Calculated properties

Within SevenNet-0 (machine-learned potential), Hf(Al)^0 (site 2 of 4) in Sc3HfAl8 (Cm) (vs. pure elements, 36 atoms/cell) is found to have a defect formation enthalpy ΔH_f of 0.85 eV.
Within r2SCAN meta-GGA, Ni(Co) (site 1 of 2) in MgCo3O6 (C2/m) (substitution level 1/9) is found to have a cell parameter a of 4.826 Å, a lattice parameter b of 8.339 Å, a unit-cell parameter c of 5.080 Å, an average of the 6 shortest interatomic distances from the doping site of 1.876 Å and a volume change per atom of 0.115 %.
Within HSE06 hybrid DFT, V(Hf)^0 in half-Heusler HfRhAs (vs. pure elements, 24 atoms/cell) (remark: doubtful: it includes the strain energy of another functional's geometry) is found to have a defect formation enthalpy ΔH_f of 5.51 eV.
Se(Te) (site 1 of 2) in La8PtAs3Te4 (R-3m) (substitution level 1/8) was studied in r2SCAN meta-GGA, where its density of states N(E) averaged over approximately E_F ± 0.4 eV equals 0.600 states/eV per atom.
Within r2SCAN meta-GGA, Ag4Cu3Al (P3m1) is found to have a density of states N(E) averaged over approximately E_F ± 0.4 eV of 0.271 states/eV per atom.
V(Sr)^0 in SrNi2Ge (P63/mmc) (simulation box of 32 atoms) was studied in vdW-DF-cx, where its density of states N(E) averaged over approximately E_F ± 0.4 eV equals 0.635 states/eV per atom.
The (100) surface of SrO2 (Cmcm) (10.3 Å film) was studied in HSE12, where its electron affinity χ equals 0.99 eV.
SrIrGe3 (I4mm) was studied in GGA-PBEsol, where its density of states N(E) averaged over approximately E_F ± 0.2 eV equals 0.340 states/eV per atom.
Rh(i)^0 in LaRhC2 (P41) (vs. pure elements, 32 atoms/cell) was studied in SCAN+rVV10 (remark: doubtful: it includes the strain energy of another functional's geometry), where its defect formation enthalpy ΔH_f equals 1.60 eV.
Ta(La)^0 in LaTa3O9 (Pnma) (vs. pure elements, 52 atoms/cell) was studied in r2SCAN meta-GGA, where its defect formation enthalpy ΔH_f equals 6.65 eV.
Within GGA-PBEsol, O substituting for N (next to 1 Cr, 1 Ti and 4 W) in TiWCr2N2 (P4mm) (1 in 8) is found to have a density of states N(E) averaged over approximately E_F ± 0.4 eV of 0.424 states/eV per atom.
Within SOGGA, Ta4Pt4Si3Ge (Cm) is found to have a ΔE_f of -0.57 eV/atom.
Pb substituting for Ga in Y4Cu2ZnGa (R-3m) (1 in 4) was studied in r2SCAN+SOC, where its density of states N(E) averaged over approximately E_F ± 0.4 eV equals 0.682 states/eV per atom.
Within BEEF-vdW, a (110) film of Ta5Nb4Pt (about 9 Å thick ({110} on the underlying cubic axes), with Hf for the outermost Nb) is found to have a WF of 4.64 eV.
Within rVV10, Cu(i)^0 in PbBrI (R-3m) (vs. pure elements, 24 atoms/cell) is found to have a defect formation enthalpy ΔH_f of 1.86 eV.
Within optB88-vdW, C substituting for N in HfMoN (P3m1) (1 in 9) is found to have a density of states N(E) averaged over approximately E_F ± 0.4 eV of 0.363 states/eV per atom.
The (110) surface of Au3Cu2Ge (P4/mmm) (8.8 Å film) was studied in GGA-PBEsol, where its E_surf equals 1.01 J/m².
Within r2SCAN meta-GGA, the (001) surface of ZrSnO4 (C2/c) (7.6 Å film) is found to have an E_surf of 1.26 J/m².
W5Mo7 (1 0 0) (C2/m) (6.7 Å thick layer) was studied in GGA-PBEsol (remark: doubtful), where its density of states N(E) averaged over approximately E_F ± 0.2 eV equals 0.829 states/eV per atom.
A neutral Nb vacancy in Ta6Nb (R-3) (35-atom cell) was studied in GGA-PBEsol, where its density of states N(E) averaged over approximately E_F ± 0.4 eV equals 1.291 states/eV per atom.
Within DFT-LDA, a sheet of TaSSe (remark: doubtful) is found to have a WF of 5.99 eV.
BaIn3Bi (1 0 0) (I4mm) (4.9 Å thick layer) was studied in HSE06 hybrid DFT, where its theoretical band gap equals 0.00 eV.
Within HSE06 hybrid DFT, UNiPt4 (F-43m) (remark: doubtful: it includes the strain energy of another functional's geometry) is found to have an energy of mixing ΔE_mix (reference states: UPt5 and UNi5, both in space group F-43m) of 118.5 meV/atom.
Ga5SnP2As2Sb2 (Cm) (well-separated dopants) was studied in r2SCAN meta-GGA, where its E(pair) − E(isolated defects) equals -0.157 eV.